compound	symmetry	system	method	result
GeAs4STe6	No. 164	-	TPSSh	calculated band gap 0.60 eV
Lu2ZrIn intermetallic	No. 123	in the Sc2ZrIn lattice	revTPSS	near-Fermi-level density of states (DOS, window half-width ≈ 0.2 eV) 0.908 states/eV per atom
magnesium zinc oxide (Mg3ZnO)	No. 221	-	SevenNet-0 (machine-learned potential)	bulk modulus K 61 GPa
SiGeN2O	No. 1	-	r²SCAN+D3(BJ)-ATM	ΔH_f -1.22 eV/atom
YNi2In intermetallic	No. 166	-	DFT-PBEsol	ΔH_f -0.38 eV/atom
Pt2Ti2GeSi	No. 160	-	PBEsol on HSE06 bands + SOC	orientation-averaged mobility of holes at room temperature 74.43 cm²/(V s); basal-plane hole mobility at room temperature 77.94 cm²/(V s); c-axis hole mobility at room temperature 67.39 cm²/(V s)
KTlO	R-3m	-	MACE-MPA-0+D3(BJ) (machine-learned potential)	ΔH_f -0.92 eV/atom
scandium zirconium tin carbide (ScZrSnC)	No. 164	-	DFT (LDA)	ΔH_f -0.83 eV/atom